Simulation summary

| Formula | Space group | Theory | Result |
|---|---|---|---|
| Rb3Bi2As | C2/c | r2SCAN+rVV10 | average Bader volume of Rb 32.5 Å^3; average Bader volume of Bi 52.9 Å^3; average Bader volume of As 44.7 Å^3 |
| C9H10CuN6O | P-1 | r2SCAN+rVV10 | energy above the convex hull 276 meV per atom; crystal binding energy relative to isolated atoms 4.77 eV per atom; density 1.83 g/cm3 |
| La2Nb3O8S2 | Pnnm, orthorhombic | r2SCAN | average Bader volume of La 18.0 Å^3; average Bader volume of Nb 10.3 Å^3; average Bader volume of O 13.0 Å^3; average Bader volume of S 26.6 Å^3 |
| Sc5Ir2Au2 | Cmce, orthorhombic | r2SCAN | N(EF) 0.67 per eV per atom |
| MnFeSn4 | I422, tetragonal | r2SCAN | 5p orbital population per Sn atom (occupied states) 2.6; tin 5p band centre (filled states only, Fermi level at zero) -3.58 eV |
| Zr2TiInN | P4/mmm | r2SCAN | bulk modulus 150 GPa |
| Hf2MoSn | P4/mmm, tetragonal | r2SCAN | formation energy from the elements -0.30 eV per atom |
| CoPdP | P4/nmm, tetragonal | r2SCAN | 3d orbital population per Co atom (occupied states) 8.0; cobalt 3d band centre (filled states only, Fermi level at zero) -2.54 eV; 4d orbital population per Pd atom (occupied states) 9.2; palladium 4d band centre (filled states only, Fermi level at zero) -3.79 eV; 3p orbital population per P atom (occupied states) 3.6; phosphorus 3p band centre (filled states only, Fermi level at zero) -5.92 eV |
| RbEuI3 | Cmcm, orthorhombic | r2SCAN+rVV10 | shortest Eu–I bond length 3.19 Å; shortest Rb–I bond length 3.62 Å |
| Ca4PdAg3 | P4/mmm | r2SCAN | volume-normalised absorption cross-section of a small spherical particle in water over 400–700 nm 47 μm²/μm³; volume-normalised absorption cross-section of a small spherical particle in water over 700–1350 nm 5.3 μm²/μm³ |
| Ga3Ge | P4/mmm, tetragonal | r2SCAN | reflectance (λ = 450 nm) 91 %; reflectance (λ = 550 nm) 88 %; reflectance (λ = 633 nm) 89 %; reflectance (λ = 650 nm) 90 % |
| C16H12O3 | P21 | r2SCAN+rVV10 | conduction-band effective mass 2.80 m_e |